Computed values

| Crystal | Symmetry | Method | Result |
|---|---|---|---|
| Cs2Bi2ZnSe5 | Pnma | r2SCAN+rVV10 | centre of gravity of the occupied Zn 3d states with respect to the top of the valence band -6.19 eV; Se 4p orbital occupancy per atom 4.9; centre of gravity of the occupied Se 4p states with respect to the top of the valence band -1.72 eV |
| Ba2CdNpS5 | Cmc21 | r2SCAN+rVV10 | centre of gravity of the occupied Np 5f states with respect to the top of the valence band -0.78 eV; S 3p orbital occupancy per atom 5.0; centre of gravity of the occupied S 3p states with respect to the top of the valence band -1.84 eV |
| Li2CdSnBr6 | R3 | r2SCAN+rVV10 | centre of gravity of the occupied Br 4p states with respect to the top of the valence band -2.24 eV |
| TlCuMnSe2 | I-4m2 | r2SCAN meta-GGA | centre of gravity of the occupied Mn 3d states with respect to the top of the valence band -2.72 eV; Se 4p orbital occupancy per atom 4.8; centre of gravity of the occupied Se 4p states with respect to the top of the valence band -3.13 eV |
| BaLaCuTeSe2 | Cmcm | r2SCAN+rVV10 | centre of gravity of the occupied Se 4p states with respect to the top of the valence band -2.34 eV |
| Ba3Si4As6 | P21/m | r2SCAN+rVV10 | centre of gravity of the occupied As 4p states with respect to the top of the valence band -2.47 eV |
| ordered Cs1.5K0.5ThS3 | C2/m | r2SCAN+rVV10 | centre of gravity of the occupied Th 5f states with respect to the top of the valence band -1.03 eV; S 3p orbital occupancy per atom 4.9; centre of gravity of the occupied S 3p states with respect to the top of the valence band -1.32 eV |
| TlHg2Br5 | Cmcm | r2SCAN+rVV10 | centre of gravity of the occupied Br 4p states with respect to the top of the valence band -1.64 eV |
| Cs2CeAsS3Cl2 | Pnma | r2SCAN+rVV10 | centre of gravity of the occupied As 4s states with respect to the top of the valence band -11.31 eV; As 4p orbital occupancy per atom 2.8; S 3p orbital occupancy per atom 4.6; centre of gravity of the occupied S 3p states with respect to the top of the valence band -3.08 eV; Cl 3p orbital occupancy per atom 5.6; centre of gravity of the occupied Cl 3p states with respect to the top of the valence band -3.49 eV |
| Th3Bi4 | I-43d | r2SCAN+rVV10 | centre of gravity of the occupied Bi 6p states with respect to the top of the valence band -2.31 eV |
| AlAs3S5Cl4 | P2_1/m | r2SCAN+rVV10 | centre of gravity of the occupied Cl 3p states with respect to the top of the valence band -2.44 eV |
| Cs4ThSe4 | C2/m | r2SCAN+rVV10 | centre of gravity of the occupied Se 4p states with respect to the top of the valence band -0.93 eV |
| ZrSeSI2 | P-1 | r2SCAN+rVV10 | centre of gravity of the occupied I 5p states with respect to the top of the valence band -2.04 eV |
| Tl2PtS2 | Pbam | r2SCAN meta-GGA | centre of gravity of the occupied S 3p states with respect to the top of the valence band -3.66 eV |
| RbFeZrSe3 | P2_1/m | r2SCAN+rVV10 | centre of gravity of the occupied Se 4p states with respect to the top of the valence band -3.31 eV |
| Hg2SnCl2 | R-3m | r2SCAN+rVV10 | centre of gravity of the occupied Cl 3p states with respect to the top of the valence band -3.97 eV |
| CsK2BSe3 | Pmmn | r2SCAN+rVV10 | centre of gravity of the occupied Se 4p states with respect to the top of the valence band -1.71 eV |
| CrGeTe3 | R-3 | r2SCAN+rVV10 | centre of gravity of the occupied Te 5s states with respect to the top of the valence band -10.97 eV; Te 5p orbital occupancy per atom 4.3; centre of gravity of the occupied Te 5p states with respect to the top of the valence band -2.54 eV |
| Na2ZnGe2S6 | Cc | r2SCAN meta-GGA | centre of gravity of the occupied S 3p states with respect to the top of the valence band -1.97 eV |
| Sb2AsS2 | C2/m | r2SCAN+rVV10 | centre of gravity of the occupied As 4p states with respect to the top of the valence band -3.23 eV; S 3p orbital occupancy per atom 4.6; centre of gravity of the occupied S 3p states with respect to the top of the valence band -3.38 eV |
| K3TaPo2Se2 | Fmm2 | r2SCAN+rVV10 | centre of gravity of the occupied Se 4p states with respect to the top of the valence band -2.12 eV |
| RbBiCl4 | C2/c | r2SCAN+rVV10 | centre of gravity of the occupied Cl 3p states with respect to the top of the valence band -1.60 eV |
| Cs3SnS3 | C2/c | r2SCAN+rVV10 | centre of gravity of the occupied S 3p states with respect to the top of the valence band -1.38 eV |
| Tl2MnZr2Te6 | C2/m | r2SCAN+rVV10 | centre of gravity of the occupied Zr 4d states with respect to the top of the valence band -2.84 eV; Te 5s orbital occupancy per atom 1.8; centre of gravity of the occupied Te 5s states with respect to the top of the valence band -11.11 eV; Te 5p orbital occupancy per atom 4.5; centre of gravity of the occupied Te 5p states with respect to the top of the valence band -2.62 eV |
| Bi3AuS5 | C2/m | r2SCAN+rVV10 | centre of gravity of the occupied S 3p states with respect to the top of the valence band -3.48 eV |
| Ag2ScAlSe4 | Pmn2_1 | r2SCAN+rVV10 | centre of gravity of the occupied Se 4p states with respect to the top of the valence band -2.60 eV |
| CeHBr2 | R3m | r2SCAN+rVV10 | centre of gravity of the occupied Br 4p states with respect to the top of the valence band -3.65 eV |
| K2LiInBr6 | P2_1/c | r2SCAN+rVV10 | centre of gravity of the occupied Br 4p states with respect to the top of the valence band -1.03 eV |
| U2Se3S | C2/m | r2SCAN+rVV10 | centre of gravity of the occupied S 3p states with respect to the top of the valence band -3.75 eV |
| Cs3LaI6 | P42/m | r2SCAN+rVV10 | centre of gravity of the occupied I 5p states with respect to the top of the valence band -0.89 eV |
| K2MgHfTe4 | P2/m | r2SCAN+rVV10 | centre of gravity of the occupied Te 5p states with respect to the top of the valence band -2.07 eV |
| MnNpBr5 | C2/c | r2SCAN+U | centre of gravity of the occupied Br 4p states with respect to the top of the valence band -2.49 eV |